First-principles data

compound  space group  case  functional  remark  result
first intermediate in the aqueous cleavage of the Ge-Ge bond of Ge(GeH3)2(OH)-GeH3 (a cluster model of germanium) by OH⁻  -  3 further explicit waters, etchant at 1 mol/L, associative path; at this point: adduct  ωB97M-V/SMD//B3LYP-D4  -  Ge–Ge(leaving group) Wiberg bond index 0.95; IAO charge on the central Ge atom 0.46 e; leaving-germanium IAO charge 0.24 e
C2H4 on Si-terminated Mo3Si(110)  -  -  rev-vdW-DF2  this method missed its lab check  E_ads (negative if bound) -0.81 eV; formation energy relative to CH4(g) and H2(g) 1.55 eV
amorphous InGaO_x (In/Ga = 1/2)  -  In atom (bonded to 6 O; 2.72 Å from the defect) at interstitial H (charge -1; as a hydroxyl; nearest metals Ga at 2.5 Å, In at 2.6 Å, Ga at 2.7 Å, In at 2.7 Å and In at 3.5 Å)  LAK on r²SCAN geometries  such values missed their lab check, which had only other elements; a learned potential made the glass; metals trap two of the electrons, and in HSE06 such forms are almost never as stable as charge +1; includes a lasting rearrangement of the glass  ¹¹⁵In nuclear quadrupole coupling constant (C_Q) -172 MHz
polar orthorhombic HfO2 (space group Pca2_1) with 12.5% of the cations replaced by Ga and 12.5% by Ta  -  σ = 0, Hf24Ga4Ta4O64 SQS (one configuration), homogeneous P reversal through P4_2/nmc  r²SCAN+rVV10  the tetragonal structure is distorted  average relative displacement of anions and cations on polarization reversal 0.463 Å; effective charge per anion over the polarization reversal path -1.94 e
clean Ru(0001)  -  tricarbonyl(trimethylenemethane)ruthenium adsorbed on a full inhibitor layer of 1,3-dimethylimidazol-2-ylidene (bound by IMe → C5H7N2* + ½ H2; 3.8 per nm²), less one molecule per cell,, lateral cell area 1.57 nm², under 10 Pa of gas  transition-state theory on rev-vdW-DF2//r²SCAN+rVV10  not checked against measurements; the adsorbed precursor has a lower state, perhaps behind a barrier; with estimated vibrations  log10 of the equilibrium fractional coverage of the molecular (non-dissociated) precursor state at 250 °C, ignoring its reactions -7.7
single gas-phase pair of neutral Ti and W atoms  -  lowest state identified, spin-unrestricted SCF  scalar-relativistic Hartree-Fock  unlike r2SCAN's  net number of unpaired electrons at 1.3 Å 2; net number of unpaired electrons at 1.4 Å 2; net number of unpaired electrons at 1.8 Å 2
sulfur-doped InAs (F-43m) with a dopant concentration of 6.6×10²⁰ atoms/cm³ (3.7% of the arsenic replaced)  -  periodic impurities in the neutral charge state, lattice vectors from r2SCAN+rVV10 before doping  DFT-r2SCAN  not checked against measurements  SOC correction to EF − EC in a rigid-band model of the pristine host at equal electron density -0.002 eV
CH2CCH2/Ir(111) adsorption system  -  -  detailed balance with unit sticking on RPBE//rev-vdW-DF2  the same calculation in rev-vdW-DF2 missed its lab check on binding energies  common logarithm of the desorption rate coefficient k_des in s⁻¹ at 200 °C 2.0; common logarithm of the desorption rate coefficient k_des in s⁻¹ at 300 °C 4.7; common logarithm of the desorption rate coefficient k_des in s⁻¹ at 400 °C 6.6
amorphous multicomponent oxide with In, Ga and Zn cations in a mole ratio of 2:1:2  -  O atom (bonded to 1 In and 2 Zn; to 1 In and 3 Zn without the defect; 2.87 Å from the defect) at interstitial H (charge -1; as H on metal; nearest metals Zn at 1.6 Å, In at 2.1 Å, Zn at 2.5 Å, Ga at 2.5 Å and Zn at 3.2 Å)  DFT-r2SCAN  not checked against measurements; a learned potential made the glass; usually not the lowest form at this charge; includes a lasting rearrangement of the glass; without the cell's charged background, about 0.2 eV higher per unit of positive charge; with the core hole its sign may differ  initial-state ΔBE(O 1s) vs. the O mean in the defect-free film -0.16 eV; initial-state O 1s core-level shift (CLS) from the same atom's binding energy in the pristine structure 0.09 eV
cristobalite-like GeSe2  I-42d  Mo on Ge's site  DD-RSH-CAM  -  nearest-neighbour Mo–Se distance, charge state -2 2.41 Å; Mo off-site displacement, q = -2 0.48 Å; nearest-neighbour Mo–Se distance, charge state -3 2.51 Å; Mo off-site displacement, q = -3 0.54 Å
amorphous InGaZnO4 surface bearing 6.9 OH groups per nm²  -  reaction O-Ta(NtBu)(NEt2)2* + H2O → O-Ta(NtBu)(NEt2)(OH)* + HNEt2 (co-reactant's ligand exchange; following O-H* + Ta(NtBu)(NEt2)3 → O-Ta(NtBu)(NEt2)2* + HNEt2; the grafted Ta is bonded to two O of the surface), 1.16 nm² surface cell  transition-state theory on RPBE//r²SCAN+rVV10  r2SCAN+rVV10 missed its lab check on barriers; a higher saddle may lie on the way; one patch of a glass that a learned potential made; the reference surface relaxed to a lower form  log k (base 10, s⁻¹) referenced to the adsorbed state, T = 400 °C 7.8
alpha-aluminium oxide  -  point defect Mg_Al, charge +1, spin 1, about C1 symmetry, nucleus: Mg with 6 O at 1.94 to 2.36 Å, part of the defect, 2.36 Å from the atom with the most spin  DFT-HSE06  the isotropic part lacks core polarization  ²⁵Mg Fermi contact term a_iso 1.01 MHz; dipolar hyperfine constant b(²⁵Mg) with A∥ = a + 2b -0.30 MHz
clean W(110)  -  reaction MoCl5 → MoCl4* + Cl* at a full inhibitor layer of 1-hexene (bound by BuCHCH2 → C6H11* + ½ H2; 3.4 per nm²), less one molecule per cell,, lateral cell area 1.48 nm², under 10 Pa of gas  transition-state theory on r²SCAN+rVV10  not checked against measurements; an unconfirmed saddle; the inhibitors move aside, over an unknown barrier; with estimated vibrations  Ea(from adsorbed state, 400 °C) in the Arrhenius rate law 0.15 eV; log₁₀ of the Arrhenius prefactor for the surface reaction starting from the adsorbed state, in s⁻¹, at 400 °C 13.2; log10 of the surface reaction rate constant relative to the adsorbed state, k in s⁻¹, T = 400 °C 12.1; log10 of the rate constant of the reverse reaction in s⁻¹ at 400 °C 11.3; log10 of the forward rate per site in s⁻¹ at 400 °C, ignoring the reverse reaction 4.1
copper  Fm-3m, no. 225  freestanding (100) thin film (t = 5.01 nm), 28 ML, T = 300 K, I ∥ [001]  DFT-r2SCAN  not checked against measurements  Sharvin conductance per unit width 70.4 G₀/nm; conductance per unit cross-section in the ballistic limit 1.09 ×10¹⁵ S/m²; ballistic conductance per unit area normalised by its bulk value 0.984; σ/σ_bulk (same constant τ) 0.965
alpha-quartz silicon dioxide  P3_221, no. 154  point defect Cd_Si, spin magnetic moments of 1 and 0 μB in charge states -1 and -2, respectively  DD-r²SCAN  -  ε(2−/−) − Ev 5.03 eV; Ec − ε(2−/−) 5.55 eV
dissociation of adsorbed CH3CH(CH2)CH3 into adsorbed CH3CH(CH)CH3 and H on the Al/Co-terminated CoAl(110) surface  -  -  optB88-vdW//rev-vdW-DF2  not checked against measurements  ΔE_rxn (species adsorbed separately) -0.38 eV